{"formula": "spinel MnO2 (001)", "case": "8.0 Å film", "xc": "HSE06", "remark": "not the ground state", "EA [eV]": 4.75, "measured": "MnO2 (β, P42/mnm): electron affinity = 5.29 eV (pyrolytic, n-type, high vacuum after heat treatment)"}
{"formula": "cubic ClTl (001)", "sg": "No. 225", "case": "12.7 Å film", "xc": "SCAN", "EA [eV]": 2.51}